Calculated properties

rev-vdW-DF2 gives scission of surface-bound CCC(C)O into surface-bound CCO and C2 on Ru(10-11) (remark: this method missed its lab check) an activation barrier relative to the adsorbed reactant of 0.67 eV. rev-vdW-DF2 predicts that the reaction Mo((CH3)3CN)2(N(CH3)2)2* → Mo((CH3)3CN)2(N(CH3)2)* + N(CH3)2* on Mo(110) precovered with 24.0 B per nm² (1.75 nm² cell) (remark: this method missed its lab check on clean surfaces' barriers; the search may have missed a lower arrangement of the layer) has an activation barrier relative to the adsorbed reactant of 0.42 eV and a transition-state energy referenced to the vapor-phase reactant of -3.51 eV. r2SCAN+rVV10//rev-vdW-DF2 gives the dissociation of adsorbed CH3NH into adsorbed CH3N and H on Rh(111) (remark: the same calculation in rev-vdW-DF2 missed its lab check; the slab's lower magnetic state isn't used) an activation barrier relative to the adsorbed reactant of 0.84 eV.